Sr2RhCuO6 (strontium rhodium copper oxide), (100) slab, roughly 10 Å in thickness, outermost O sites occupied by S / HSE06 hybrid DFT (remark: doubtful) / electron affinity χ 5.41 eV
BiLaO2Te(1 0 0) surface in I4mm, no. 107, 4.0 Å slab / DFT (PBEsol) / electron affinity χ 2.93 eV
YHOSe(1 0 0) surface in P21/m, no. 11, 20.6 Å slab / mBEEF / electron affinity χ 2.78 eV
Al3PAs2 in C2, (100) surface, 17.8 Å film / r2SCAN+rVV10 / electron affinity χ 4.39 eV